Simulation summary

NaGeAs (space group P63mc, No. 186) was studied in DFT-HSE06 (remark: doubtful: it includes the strain energy of another functional's geometry), where its enthalpy of formation equals -0.32 eV per atom. Sc4In2C (space group I4/mmm, No. 139) was studied in r2SCAN+rVV10, where its average DOS within approximately ±0.2 eV of the Fermi level equals 0.663 states/eV per atom. CuPt (space group P4/mmm, No. 123) was studied in MACE-MPA-0 (machine-learned potential), where its volume equals 13.8 Å3/atom. Within PET-OMat-S (machine-learned potential), IrAlS (space group Pmn21, No. 31) is found to have a bulk modulus of 134 GPa. RbInAsH (space group P3m1, No. 156) was studied in PET-OMat-S (machine-learned potential), where its enthalpy of formation equals -0.32 eV per atom. Within PET-OMAD-S (machine-learned potential), molybdenum (Mo) (space group Im-3m, No. 229) (ε_biax = +0.8% in the (110) plane) is found to have a strain energy per atom of 2.277 meV per atom and an average in-plane normal stress (+ tensile, − compressive) of 2.869 GPa. Ga2AsSb (space group Cm) was studied in PET-OMat-S (machine-learned potential), where its volume equals 26.8 Å3/atom. Within DFT-PBEsol, Pt2CuZn (space group Fm-3m) is found to have an enthalpy of formation of -0.36 eV per atom.